{"compound": "hydroxylated m-HfO2(-111) with 2.3 terminal and 2.3 bridging OH groups per nm²", "system": "band of the Mo-O stretch of O bonded to Hf and Mo (one mode per cell) at the reacting site after the step O-MoF5* + H2O → O-MoF4(OH)* + HF (earlier: MoF6 binds at O-H and loses F as HF), simulation cell of 1.3 nm²", "method": "PBEsol", "remark": "such values missed their lab check in r2SCAN+rVV10; other bonds also changed, which the equation doesn't show; the product may have lower forms", "harmonic frequency [cm-1]": 891}